Computed values

the reaction iPr-amd* + CH3CH2OH* → HiPr-amd* + CH3CH2O* on Co(0001), HiPr-amd: N,N'-diisopropylacetamidine, iPr-amd: N,N'-diisopropylacetamidinate by harmonic transition-state theory on rev-vdW-DF2 (remark: this method missed its lab check on barriers) => log10 of the forward rate constant in site⁻¹ s⁻¹ at 200 °C and unit coverages 10.4, log10 of the forward rate constant in site⁻¹ s⁻¹ at 300 °C and unit coverages 10.6, log10 of the forward rate constant in site⁻¹ s⁻¹ at 400 °C and unit coverages 10.7, log10 of the reverse rate constant in s⁻¹ at 300 °C, per site at unit coverages 8.2
cleavage of iodine from surface-bound SiBr2I, with SiBr2 and I both staying adsorbed, on Mo3Si(110) terminated by silicon by harmonic transition-state theory on optB88-vdW//rev-vdW-DF2 (remark: the same calculation in rev-vdW-DF2 missed its lab check on barriers) => log10(k_f/s⁻¹) at 200 °C 11.2, log10(k_f/s⁻¹) at 300 °C 11.4, log10(k_f/s⁻¹) at 400 °C 11.6, log10 of the reverse rate constant in s⁻¹ at 300 °C, per site at unit coverages 11.7